DFT results

Formula	Case	Theory	Remark	Result
gaseous Hf(SiH3)(OMe)3	name: trimethoxo(silyl)hafnium	r²SCAN-D4//ωB97X-D3(BJ)	not checked against measurements; the ion is at best metastable; a dipole-bound anion wouldn't show in this basis	adiabatic EA -0.11 eV
gaseous ZrI2	name: zirconium diiodide	CCSD(T)//ωB97X-D3(BJ)	not checked against measurements; a ground state's spin is unsure	adiabatic EA 1.72 eV
gaseous CoI	name: cobalt monoiodide	B2GP-PLYP-D3(BJ)//ωB97X-D3(BJ)	not checked against measurements; a ground state's spin is unsure	adiabatic EA 0.99 eV
gaseous SiF3(OSiH3)	name: trifluoro(siloxy)silane	B2GP-PLYP-D3(BJ)//ωB97X-D3(BJ)	not checked against measurements; the ion is at best metastable	adiabatic EA -0.62 eV; VDE (anion) 2.03 eV